{"formula": "monoclinic HfO2", "sg": "P21/c", "case": "B on Hf's site, net spin 1 μB at charge 0 and 0 μB at charge -1", "xc": "DD-r²SCAN", "remark": "it has rearranged away from the named sites; from an extrapolated curve; such values missed their lab check", "Franck–Condon relaxation energy in charge state 0 after a vertical transition from charge state -1 [eV]": 1.26, "S (q = 0, from the q = -1 geometry)": 37}
{"formula": "diamond cubic Si", "case": "Ga_Si-C_i, M_tot = 0 μ_B at q = +1, M_tot = 1 μ_B at q = 0, metastable state at q = +1", "xc": "r2SCAN meta-GGA", "remark": "one charge would lose its carrier to a band; such values missed their lab check", "Franck–Condon relaxation energy in charge state +1 after a vertical transition from charge state 0 [eV]": 0.03, "S (q = +1, from the q = 0 geometry)": 1.4, "effective phonon energy at charge +1, +1/0 configuration coordinate [meV]": 25, "Franck–Condon relaxation energy in charge state 0 after a vertical transition from charge state +1 [eV]": 0.04, "S (q = 0, from the q = +1 geometry)": 1.4, "effective phonon energy at charge 0, +1/0 configuration coordinate [meV]": 26}